## orthorhombic TiTaMo$_{2}$Si$_{8}$ (space group #21), neutral missing Mo atom (v$_{Mo}$), supercell size: 24 atoms
DFT (r2SCAN) results
density of electronic states g(E) within roughly 0.4 eV on either side of the Fermi level: 0.307 states/eV per atom

## trigonal GaAlN$_{2}$ (space group #156), neutral N self-interstitial (N$_{i}$), 48-atom supercell, referenced to the pure elements
MACE-MPA-0 (machine-learned potential) results
formation energy: 3.7 eV

## zinc-blende InSb (space group F-43m), (110) surface, 4.6 Å film
DFT-LDA results
surface formation energy: 0.5 J m⁻²

## MgZnTeSe (space group R3m)
MACE-MPA-0 (machine-learned potential) results
V/N: 29 Å³ per atom

## Re2N (space group P63/mmc), (10-10) surface, 7.4 Å film
PET-OMat-S (machine-learned potential) results
surface formation energy: 2.7 J m⁻²

## zinc-blende AlAs (space group F-43m), (110) surface, 4.1 Å film
PET-OMAD-S (machine-learned potential) results
surface formation energy: 0.7 J m⁻²

## orthorhombic PtNiSi$_{2}$ (space group #26)
r2SCAN+rVV10 results
density of electronic states g(E) within roughly 0.2 eV on either side of the Fermi level: 0.237 states/eV per atom

## orthorhombic InAlN$_{2}$ (space group #31)
DFT-LDA results
V/N: 12 Å³ per atom

## MgCdZnO3 (space group P3m1)
r2SCAN0+D4 results
theoretical largest energy gap near the Fermi level: 3.641 eV
theoretical occupied-unoccupied gap: 3.641 eV

## monoclinic InAl$_{4}$P$_{3}$As$_{2}$ (space group #8)
DFT (PBE) results
a-axis length: 13.31 angstrom
unit-cell edge length b: 4.010 angstrom
lattice parameter c: 9.829 angstrom

## orthorhombic ZrTiN$_{2}$ (space group #59)
r2SCAN+rVV10 results
density of electronic states g(E) within roughly 0.2 eV on either side of the Fermi level: 0.366 states/eV per atom

## monoclinic CdSnO$_{3}$ (space group #12), (100)-oriented surface, 17.4 Å thin film
MACE-MPA-0+D3(BJ) (machine-learned potential) results
surface formation energy: 0.9 J m⁻²